With r²SCAN+D3(BJ), we obtain for a sheet of ordered CuS₀.₅Te₀.₅ (P4mm) (3 monolayers) a mean distance to the nearest neighbour of 2.358 Å, a height between the outermost atoms of 14.43 Å and a mean spacing of the layers of 5.619 Å.
With r²SCAN, we obtain for Ru (R3̄m) a density of states within about 0.2 eV of the Fermi level of 0.837 states/eV per atom and a mean Fermi velocity of 5.610 10⁵ m/s.
Calculations on LaRhNiSnAs (P4/nmm) with GGA-PBEsol yield a formation energy of -0.83 eV per atom.
Calculations on Zn₆SeTe₅ (Cm) with LDA yield a calculated widest gap near the Fermi level of 0.738 eV and a calculated gap between filled and empty levels of 0.738 eV.
Calculations on Nb4Ru8LiIn3 (Pm-3m) with PET-MAD-S 1.6 (machine-learned potential) yield a transverse speed of sound in a polycrystal of 3.324 km/s and an elastic Debye temperature of 440.7 K.
With r²SCAN+D3(BJ)-ATM, we obtain for an YScAsTe(112̄0) slab (R3m) (thickness t = 10.0 Å) a work function of 3.41 eV.
Calculations on KNaZnO₂ (C2/c) with r²SCAN yield a formation energy of -1.52 eV per atom.
Calculations on ZrSnS4 (C2/m) with rVV10 (remark: doubtful: differences from other cells or methods may come from unequal k-meshes, smearings or other settings) yield a hole mass (harmonic mean over directions) of 0.586 m_e.
Calculations on ordered ZnS₀.₂₅Se₀.₅Te₀.₂₅ (R3m) with GGA-PBEsol yield a hole mass (harmonic mean over directions) of 0.227 m_e, a shear modulus (Hill average) of 28.27 GPa, a Young's modulus (Hill average) of 73.71 GPa, an elastic constant C11 of 106.5 GPa and an elastic constant C12 of 42.50 GPa.
Calculations on GaPTe₂Se₂ (P1) with r²SCAN yield a calculated band gap of 0.99 eV.
Measurements on undoped ScCuO2 (phase not stated) find an optical gap of 3.3 eV. With GGA-PBEsol, we obtain for a substitutional yttrium impurity at the scandium site in hexagonal delafossite ScCuO₂ (1 in every 8 substituted) a calculated widest gap near the Fermi level of 2.275 eV and a calculated gap between filled and empty levels of 2.275 eV.
Calculations on Gd2Pd2In (P4/mbm) with PBEsol+SOC yield a density of states within about 0.2 eV of the Fermi level of 0.710 states/eV per atom, a largest spin moment on one atom of 6.765 μB and a largest orbital moment on one atom, in size of 0.049 μB.
With PBEsol+DMFT, we obtain for BaMnPF (P4/nmm) a largest lasting moment of a d shell in the paramagnet of 4.646 μB and a largest instantaneous moment of a d shell of 4.686 μB.
Calculations on a substitutional yttrium impurity at the indium site in TiAl3-type Pd₃In (I4/mmm) (12.5% Y doping) with GGA-PBEsol yield a density of states within about 0.4 eV of the Fermi level of 0.566 states/eV per atom.
With N12, we obtain for ordered Sn₀.₆Si₀.₂Ge₀.₂ (Imm2) a density of states within about 0.4 eV of the Fermi level of 0.101 states/eV per atom.
Calculations on Fe substituting for Cd in CdP2 (Pna21) (25% Fe) with r²SCAN+rVV10 yield a net spin moment of the cell of 4 μB and a largest spin moment on one atom of 3.234 μB.